At the PBEsol level, Cd6NiPtAu4 (I4/mmm, tetragonal) shows an enthalpy of formation of -0.15 eV/atom.
At the TM level, Cd5S4Se (R-3m, rhombohedral) (remark: doubtful: it includes the strain energy of another functional's geometry) shows an enthalpy of formation of -0.59 eV/atom.
At the BEEF-vdW level, Sc6As2Se3S (C2, monoclinic) shows an enthalpy of formation of -1.57 eV/atom.
According to LDA, Ca5YAg3 (Amm2, orthorhombic) (remark: doubtful: it includes the strain energy of another functional's geometry) has an enthalpy of formation of -0.16 eV/atom.
At the HSE06 level, RuPd3Si4 (Pm, monoclinic) (remark: doubtful: it includes the strain energy of another functional's geometry) shows an enthalpy of formation of -0.71 eV/atom.
At the r2SCAN level, La3YTe4O4 (C2, monoclinic) shows an enthalpy of formation of -2.60 eV/atom.
At the LDA level, Ti6MoW3Rh2 (I4mm, tetragonal) (remark: doubtful: it includes the strain energy of another functional's geometry) shows an enthalpy of formation of -0.31 eV/atom.
According to r2SCAN, Ta2NbMo3Co15Pt3 (P1, triclinic) (remark: doubtful) has an enthalpy of formation of -0.09 eV/atom.
In the lab, FeSi2 (Cmce) shows a formation enthalpy of -18.6 kcal/mol, or -0.269 eV/atom (298 K). At the r2SCAN level, FeSi2 (Cmce, orthorhombic) shows an enthalpy of formation of -0.28 eV/atom.
According to PBEsol, Hf2NiGeSi (C2/m, monoclinic) has an enthalpy of formation of -0.87 eV/atom.
At the r²SCAN+SOC level, Zr6RuSi2 (P-62m, hexagonal) shows an enthalpy of formation of -0.61 eV/atom.
According to HSE06, Pd8Ga2Ge (Immm, orthorhombic) (remark: doubtful: it includes the strain energy of another functional's geometry) has an enthalpy of formation of -0.63 eV/atom.